r²SCAN+rVV10 predicts that In(001) deposited on KBr(100) has a closest atomic contact across the interface of 4.07 Å and an interface dipole barrier of 0.550 eV.

r²SCAN+rVV10 gives K2O(111) deposited on Sr2TiO4(001) a work of separation per unit area of 0.533 J m⁻², a closest atomic contact across the interface of 2.53 Å and an interface dipole barrier of -0.778 eV.